{"compound": "monoclinic Cu2CrGaO4", "space_group": "C2/m, No. 12", "system": "Co_Cu defect, 1 of 8 replaced", "method": "r2SCAN+rVV10", "cell spin magnetic moment [μ_B]": 2, "maximum local spin moment [μ_B]": 2.553}
{"compound": "tetragonal NiAg8", "space_group": "I4/mmm, No. 139", "method": "DFT (LDA)", "mean density of states in a window of roughly ±0.2 eV centred on EF [states/eV per atom]": 0.346}